When W incorporated on the Ti sublattice (W_Ti) in hexagonal Ti3Ir2Sn3 (P-62m, #189) (sublattice concentration 1/9) is calculated with SCAN (remark: doubtful: the average over energy may be far from the value at the Fermi level itself, and can even change the other way), the D(E) averaged from about 0.4 eV below to about 0.4 eV above E_F is 0.650 states/eV per atom.
When orthorhombic niobium monocarbide (Amm2, #38) is calculated with DFT (PBEsol) (remark: doubtful: it relaxed to a cell whose proportions differ from the given one's by over 8%), the D(E) averaged from about 0.4 eV below to about 0.4 eV above E_F is 0.750 states/eV per atom, the G_VRH is 106.0 GPa, the VRH Young's modulus is 283.3 GPa, the Hill-averaged Poisson ratio is 0.336, the longitudinal sound velocity v_l (polycrystalline) is 7.473 km/s and the v_t (polycrystal) is 3.714 km/s. In experiments on NbC (Fm-3m), the Young's modulus is 580 GPa and the Poisson's ratio is 0.229. In experiments on NbC (cubic, Fm-3m), the shear modulus is 200 GPa (293 K).
When Si incorporated on the Al sublattice (Si_Al) in tetragonal Ti3ZnAl2 (P4/mmm, #123) (sublattice concentration 1/18) is calculated with HSE06 hybrid DFT, the D(E) averaged from about 0.4 eV below to about 0.4 eV above E_F is 0.623 states/eV per atom.
We ran r2SCAN meta-GGA on Al incorporated on the Zn sublattice (Al_Zn) in monoclinic Zn2Cr3O8 (C2/m, #12) (sublattice concentration 1/4) and found that its D(E) averaged from about 0.4 eV below to about 0.4 eV above E_F is 0.283 states/eV per atom, its electron spin polarization in an energy window around E_F is 100 %, its cell spin magnetic moment is 13 μB and its maximum local spin moment is 2.041 μB.
When Cu incorporated on the Ag sublattice (Cu_Ag) (5-fold site) in tetragonal Ba2Ag3GaAl4 (P-4m2, #115) (with 16.7% copper) is calculated with HISS (remark: doubtful: the cells may differ in a second way, such as a distortion that only some of them made, so their differences needn't come from the stated change), the D(E) averaged from about 0.4 eV below to about 0.4 eV above E_F is 0.432 states/eV per atom.
When tetragonal CaY2Au3 (P4/mmm, #123) is calculated with MS-PBEl, the D(E) averaged from about 0.4 eV below to about 0.4 eV above E_F is 0.559 states/eV per atom.
When Cd substituting for Zn in La6CoZn2 (P-62m) (1 in 6) is calculated with HSEsol, the D(E) averaged from about 0.4 eV below to about 0.4 eV above E_F is 0.902 states/eV per atom.
When V substituting for Nb in 2H-NbSe2 (P63/mmc) (1 in 8) is calculated with rMS-RPBEl, the D(E) averaged from about 0.4 eV below to about 0.4 eV above E_F is 0.576 states/eV per atom, the electron spin polarization in an energy window around E_F is 2.36 %, the cell spin magnetic moment is 2.307 μB and the maximum local spin moment is 1.597 μB.